Simulation summary

With PBEsol, we obtain for Si: silicon with 2 O and 2 P added, and 2 Si removed, in charge state +1, structure b71c42 an energy from the start of -0.14 eV. Calculations on HfO2: polar orthorhombic HfO2 with 3 O removed, in charge state +2, structure 25e48f with r2SCAN meta-GGA yield an energy from the start of -0.52 eV. With r2SCAN meta-GGA, we obtain for Ru(0001) + 2 C + 2 O (structure 691966) an energy from the start of -0.88 eV. With PBEsol, we obtain for SiC: 4H-SiC with 3 C and 1 H added, and 1 Si removed, in charge state +1, structure e616f9 an energy from the start of -0.78 eV. With PBEsol, we obtain for AlN: AlN with 1 Ge, 1 O and 1 H added, and 1 Al and 2 N removed, structure 19d9b8 an energy from the start of -0.55 eV. With PBEsol, we obtain for Al2O3: α-Al2O3 with 1 Al, 1 F and 2 N added, and 3 O removed, in charge state +2, structure c69c0f an energy from the start of 0.09 eV. Calculations on InP: the InP(110) surface with 2 O and 2 H added, and 3 In removed, structure f1fc75 with PBEsol yield an energy from the start of -0.10 eV. With PBEsol, we obtain for ZrO2: monoclinic ZrO2 with 2 Al and 1 Cl added, and 2 Zr removed, in charge state −1, structure fc7af0 an energy from the start of 0.32 eV. With PBEsol, we obtain for MgO: MgO with 1 B, 1 C and 1 H added, and 1 O removed, in charge state +2, structure 836b02 an energy from the start of 3.25 eV. Calculations on GaN: GaN with 3 N removed, in charge state +2, structure 4b7682 with r2SCAN meta-GGA yield an energy from the start of -0.12 eV. With r2SCAN meta-GGA, we obtain for WSe2: monolayer WSe2 with 2 O added and 1 Se removed, structure 94c1af an energy from the start of 0.28 eV. With r2SCAN meta-GGA, we obtain for In2O3: In2O3 with 2 F and 1 H added, in charge state −1, structure 8f7739 an energy from the start of 0.09 eV. Calculations on GaAs: GaAs with 3 As added, in charge state −1, structure b91587 with r2SCAN meta-GGA yield an energy from the start of -1.34 eV. Calculations on MoS2: monolayer MoS2 with 1 Mo, 1 O and 2 H added, structure 852c57 with PBEsol yield an energy from the start of -2.75 eV. With PBEsol, we obtain for model 504557 of an alpha-quartz SiO2 cell with 1 nitrogen and 3 hydrogen atoms inserted and a total charge of +1 an energy from the start of -5.90 eV.